At the vdW-DF-cx level, orthorhombic NbScSi2 (#26) shows a density of states within about 0.4 eV of the Fermi energy of 0.334 states/eV per atom.

At the r2SCAN level, tetragonal V3Si (#131) (+1.5% biaxial strain in the (001) plane) (remark: doubtful) shows a density of states within about 0.4 eV of the Fermi energy of 1.074 states/eV per atom.

At the PBE level, cubic GaMo4S8 (remark: doubtful) shows a density of states within about 0.4 eV of the Fermi energy of 0.368 states/eV per atom and a degree of spin polarisation around EF of -23.31 %.

At the vdW-DF level, Mo_Hf^0 (6-fold site) in trigonal MoHfN2 (#143) (supercell size: 36 atoms) shows a density of states within about 0.4 eV of the Fermi energy of 0.320 states/eV per atom.

At the PBEsol level, pyrite-type PdS2 (#205) shows a density of states within about 0.4 eV of the Fermi energy of 0.568 states/eV per atom.

According to r2SCAN, V_Se^0 (next to 3 Hf, 3 Se and 1 Zr) in rhombohedral ordered Hf0.5Zr0.5Se2 (#166) (supercell size: 24 atoms) has a density of states within about 0.4 eV of the Fermi energy of 0.366 states/eV per atom.

At the r²SCAN+D3(BJ)-ATM level, V_In^0 (next to 1 C and 3 O) in rhombohedral In2CO (#160) (supercell size: 28 atoms) shows a density of states within about 0.4 eV of the Fermi energy of 0.241 states/eV per atom.

At the GFN1-xTB (tight binding) level, Ga substituting for Si (next to 4 Ge) in SnGe7Si2 (R3m) (25% Ga) shows a density of states within about 0.4 eV of the Fermi energy of 0.157 states/eV per atom.